Simulation summary

- Sr2AuGe3 (Fmmm), neutral Au vacancy, 24-atom cell: PBEsol density of states within about 0.4 eV of the Fermi level 0.311 states/eV per atom
- Ru2Pt5AgAl7 (Cm), neutral Ru vacancy (site 1 of 2), 45-atom cell: r2SCAN+SOC density of states within about 0.4 eV of the Fermi level 0.520 states/eV per atom
- hcp Cu, In on a lattice site (InCu), doped at 1 in 36, biaxially strained by +1.5% in the (0001) plane: PBEsol (remark: doubtful) density of states within about 0.4 eV of the Fermi level 0.336 states/eV per atom
- Pd9Cu2Zn (P4/mmm): HSE06 density of states within about 0.4 eV of the Fermi level 0.658 states/eV per atom
- Ir2Ni4In2C (P4/mmm), neutral vacancy on the C sublattice (VC), 36-atom supercell: MS-PBEl (remark: doubtful: the average over energy may be far from the value at the Fermi level itself, and can even change the other way) density of states within about 0.4 eV of the Fermi level 0.709 states/eV per atom
- Ba5Ga2Sb (Fmmm), neutral vacancy on the Sb sublattice (VSb), 32-atom supercell: r2SCAN+SOC density of states within about 0.4 eV of the Fermi level 0.918 states/eV per atom
- Ni2CuAl3 (P21/m), neutral O interstitial defect (O(i)), 24-atom supercell: HSE06 density of states within about 0.4 eV of the Fermi level 0.214 states/eV per atom
- Mg2Pt9Ag (P4/mmm): MS-PBEl density of states within about 0.4 eV of the Fermi level 0.746 states/eV per atom
- L21 NbCo2Al, Ga replacing Al (GaAl), 1 in every 8 substituted: optPBE-vdW density of states within about 0.4 eV of the Fermi level 0.492 states/eV per atom, net spin moment of the cell 15.99 μB, largest spin moment on one atom 1.007 μB
- Ca4Ag3Bi8 (P-4m2): BLYP density of states within about 0.4 eV of the Fermi level 0.578 states/eV per atom
- MgAu6 (P4/mmm), Li replacing Au (LiAu) (8-fold site), 1 in every 24 substituted: r2SCAN density of states within about 0.4 eV of the Fermi level 0.264 states/eV per atom
- In3Al5N6P2 (P3m1), neutral vacancy on the Al sublattice (VAl) (site 1 of 5), 64-atom supercell: r2SCAN density of states within about 0.4 eV of the Fermi level 0.139 states/eV per atom
- B2 IrAl, Pt replacing Al (PtAl), 1 in every 16 substituted: HSE06 density of states within about 0.4 eV of the Fermi level 0.166 states/eV per atom
- Pd2AsTe (P21/c): PBEsol density of states within about 0.4 eV of the Fermi level 0.474 states/eV per atom
- Sc2TiB6 (P-31m): HSEsol density of states within about 0.4 eV of the Fermi level 0.211 states/eV per atom
- Co2FeSi (Fm-3m), Re substituting for Si, 1 in 8: PBEsol density of states within about 0.4 eV of the Fermi level 0.876 states/eV per atom, spin polarisation near the Fermi level -48.78 %, net spin moment of the cell 37.68 μB, largest spin moment on one atom 2.748 μB
- Cu3AsS4 (P-43m), F replacing S (FS), 1 in every 16 substituted: PBEsol (remark: doubtful: the average over energy may be far from the value at the Fermi level itself, and can even change the other way) density of states within about 0.4 eV of the Fermi level 0.375 states/eV per atom
- antiperovskite MgCo3C, Cu replacing Mg (CuMg), dopant: Cu, 12.5%: MGGAC density of states within about 0.4 eV of the Fermi level 0.624 states/eV per atom, spin polarisation near the Fermi level -48.29 %, net spin moment of the cell 31.85 μB, largest spin moment on one atom 1.533 μB
- WGe2 (I4/mmm), Ni replacing Ge (NiGe), dopant: Ni, 25%: HISS density of states within about 0.4 eV of the Fermi level 0.604 states/eV per atom
- Ti2Ta5 (I4/mmm), neutral Ta vacancy (next to 8 Ta), 35-atom cell: PBEsol density of states within about 0.4 eV of the Fermi level 1.437 states/eV per atom
- Ni3Al2AgCu9 (Cm): HISS density of states within about 0.4 eV of the Fermi level 0.287 states/eV per atom
- Ca5InGa2 (Fmmm), neutral antisite In on the Ca sublattice (InCa) (14-fold site), 32-atom supercell: PBEsol density of states within about 0.4 eV of the Fermi level 0.788 states/eV per atom
- ZrTiMoCu (F-43m), neutral antisite Ti on the Mo sublattice (TiMo), 32-atom supercell: LDA density of states within about 0.4 eV of the Fermi level 0.846 states/eV per atom
- V3Mo5N8 (P2/m): optB88-vdW density of states within about 0.4 eV of the Fermi level 0.382 states/eV per atom
- SrTiIr (P4/nmm), Zr substituting for Ti, 1 in 8: OFR2 density of states within about 0.4 eV of the Fermi level 0.896 states/eV per atom
- Pt6Pd2Cu (P-6m2), Ir replacing Pt (IrPt) (next to 3 Pd and 9 Pt), dopant: Ir, 4.17%: MN12-SX (remark: doubtful) density of states within about 0.4 eV of the Fermi level 0.652 states/eV per atom
- HfPtAl (P-62c): rMS-RPBEl density of states within about 0.4 eV of the Fermi level 0.400 states/eV per atom
- Ta3Ru (P4/mmm): HSE06 density of states within about 0.4 eV of the Fermi level 0.320 states/eV per atom
- ZrTiSn (P31m), neutral antisite Ti on the Zr sublattice (TiZr), 27-atom supercell: HSE06 density of states within about 0.4 eV of the Fermi level 0.525 states/eV per atom
- D03 Fe3Si, Re replacing Fe (ReFe) (next to 8 Fe), 1 in every 24 substituted: r2SCAN density of states within about 0.4 eV of the Fermi level 0.747 states/eV per atom, spin polarisation near the Fermi level -31.51 %, net spin moment of the cell 50.67 μB, largest spin moment on one atom 2.678 μB
- 1T-PtTe2, Sn replacing Te (SnTe), dopant: Sn, 2.78%: HSE06 density of states within about 0.4 eV of the Fermi level 0.249 states/eV per atom
- Lu6RuO12 (R-3): HSE06 (remark: doubtful: the run may have ended in a false, metastable or unconverged electronic or spin state) density of states within about 0.4 eV of the Fermi level 0.309 states/eV per atom, spin polarisation near the Fermi level 61.50 %